{"formula": "Me-amd* + N₂H₄* → HMe-amd* + NH₂NH* on the Ru(0001) surface", "case": "HMe-amd: N,N'-dimethylacetamidine, Me-amd: N,N'-dimethylacetamidinate", "xc": "harmonic transition-state theory on RPBE//rev-vdW-DF2", "log10 of the forward reaction rate per site in s⁻¹ at unit coverages and 200 °C": 4.5, "log10 of the forward reaction rate per site in s⁻¹ at unit coverages and 300 °C": 5.7, "log10 of the forward reaction rate per site in s⁻¹ at unit coverages and 400 °C": 6.6, "log₁₀(k_−1/s⁻¹), reverse step, per site with θ = 1 for each reacting adsorbate, T = 300 °C": 5.9}
{"formula": "surface reaction MoOCl₄_ads → MoOCl₃_ads + Cl_ads on Mo(110) with 10.7 × 10¹⁴ cm⁻² of preadsorbed Si", "case": "slab cell with a surface area of 1.12 nm²", "xc": "harmonic transition-state theory on RPBE//rev-vdW-DF2", "remark": "the surface itself rearranges; an adsorbed state may be short-lived; it may split as it lands; a ligand has nearly left the adsorbed molecule; may be too fast, as any rise to the separated fragments isn't counted", "log10(k1/s⁻¹), forward step, T = 200 °C": 9.2, "log10(k1/s⁻¹), forward step, T = 300 °C": 9.7, "log10(k1/s⁻¹), forward step, T = 400 °C": 10.1}